monoclinic (P21/c) HfO2 with Sr on 3.12% of the cation sites and compensating vacancies on 1.56% of the O sites (clamped to the polar phase's (001) plane at +1% biaxial strain, in its own lowest orientation, one quasi-random Hf31SrO63 cell) was studied in LDA (remark: not checked against measurements), where its total energy relative to the ferroelectric orthorhombic (Pca2_1) film equals -36.2 meV per formula unit.
HfO2 in the tetragonal P42/nmc phase with 6.25% titanium substitution on the cation sublattice (-3% biaxial strain relative to the polar phase's (111) plane, lowest-energy orientation for this phase, one Hf30Ti2O64 SQS cell) was studied in PBEsol (remark: the same calculation in r2SCAN+rVV10 missed its lab check; the tetragonal cell is distorted, and is tetragonal only on average), where its total energy relative to the ferroelectric orthorhombic (Pca2_1) film equals -23.0 meV per formula unit.
monoclinic (P21/c) HfO2 with Al on 6.25% of the cation sites and compensating vacancies on 1.56% of the O sites (clamped to the polar phase's (001) plane at -3% biaxial strain, in its own lowest orientation, one quasi-random Hf30Al2O63 cell) was studied in HSE06 on r2SCAN+rVV10 geometries (remark: not checked against measurements), where its total energy relative to the ferroelectric orthorhombic (Pca2_1) film equals -57.9 meV per formula unit.
polar orthorhombic (Pca21) ZrO2 with Ce on 6.25% of the cation sites (0% biaxial strain relative to the polar phase's (111) plane, lowest-energy orientation for this phase, one Zr30Ce2O64 SQS cell) was studied in r2SCAN (remark: not checked against measurements), where its total energy relative to the ferroelectric orthorhombic (Pca2_1) film equals 0.0 meV per formula unit.
polar Pca2₁ orthorhombic HfO2 (coherent with the (001) plane of the polar phase at 0% biaxial strain, in its own most stable orientation) was studied in HSE06 on r2SCAN+rVV10 geometries (remark: not checked against measurements), where its total energy relative to the ferroelectric orthorhombic (Pca2_1) film equals 0.0 meV per formula unit.
Within r2SCAN+rVV10, monoclinic ZrO2, space group P21/c, doped with barium (3.12% of cation sites) and containing 1.56% compensating oxygen vacancies (+2% biaxial strain relative to the polar phase's (111) plane, lowest-energy orientation for this phase, one Zr31BaO63 SQS cell) (remark: not checked against measurements) is found to have a total energy relative to the ferroelectric orthorhombic (Pca2_1) film of -8.9 meV per formula unit.
Within LDA, ZrO2 in the tetragonal P42/nmc phase with 6.25% silicon substitution on the cation sublattice (-1% biaxial strain relative to the polar phase's (001) plane, lowest-energy orientation for this phase, one Zr30Si2O64 SQS cell) (remark: the same calculation in r2SCAN+rVV10 missed its lab check; the tetragonal cell is distorted, and is tetragonal only on average) is found to have a total energy relative to the ferroelectric orthorhombic (Pca2_1) film of -48.6 meV per formula unit.
Within LDA, t-Hf0.5Zr0.5O2:Ga (P42/nmc) with 6.25% Ga on the cation sublattice and 1.56% charge-compensating V_O on the O sublattice (0% biaxial strain relative to the polar phase's (001) plane, lowest-energy orientation for this phase, one Hf15Zr15Ga2O63 SQS cell) (remark: the same calculation in r2SCAN+rVV10 missed its lab check; the tetragonal cell is distorted, and is tetragonal only on average) is found to have a total energy relative to the ferroelectric orthorhombic (Pca2_1) film of 9.9 meV per formula unit.